First-principles data

compound  space group  case  theory  result
TeBr2Cl2  #121  -  r2SCAN+rVV10  calculated Kane energy at the minimum direct band gap 1.29 eV
AgMoO2(AsO4)  #62  -  r2SCAN  calculated Kane energy at the minimum direct band gap 0.00 eV
TeI3Br  #71  -  r2SCAN  calculated Kane energy at the minimum direct band gap 0.00 eV; calculated absorption onset offset E_onset − Eg 0.27 eV
LiAlSi  F-43m  -  r2SCAN  calculated Kane energy at the minimum direct band gap 8.21 eV
Cs2Sn2O3  #139  gap: G0W0, wavelength: 589, thickness: 500  r2SCAN+rVV10  calculated Kane energy at the minimum direct band gap 4.08 eV
LiAgNb2O6  #9  gap: HSE06, wavelength: 1310, thickness: 500  r2SCAN+rVV10  calculated Kane energy at the minimum direct band gap 0.16 eV
As2O5 (arsenic anhydride)  #19  gap: G0W0, wavelength: 230, thickness: 500  r2SCAN  calculated Kane energy at the minimum direct band gap 0.00 eV
SbO(AsO4)  P212121  -  r2SCAN+rVV10  calculated Kane energy at the minimum direct band gap 0.08 eV
MgGe2As2S2  P-3m1  gap: HSE06, wavelength: 589, thickness: 500  r2SCAN+rVV10  calculated Kane energy at the minimum direct band gap 10.08 eV
ordered Na0.5Li0.5As  #14  -  r2SCAN  calculated Kane energy at the minimum direct band gap 0.36 eV
NaCa4Ta3S12  I-42d  -  r2SCAN  calculated Kane energy at the minimum direct band gap 0.41 eV
36H-SiC  P3m1  -  r2SCAN+rVV10  calculated Kane energy at the minimum direct band gap 0.00 eV